First-principles data

Q: What does DD-RSH-CAM give for a Ca_{Ga} center in cubic AlGa7As8 [F-43m, #216] (an ordered alloy, on the 24g site with 4 As neighbours at a mean 2.46 Å)?
A: The distance from the Ca atom to its nearest neighbour, As (charge 0) is 2.72 Å, the displacement of the Ca atom from the lattice site (charge 0) is 0.55 Å, the distance from the Ca atom to its nearest neighbour, As (charge -1) is 2.69 Å and the displacement of the Ca atom from the lattice site (charge -1) is 0.08 Å.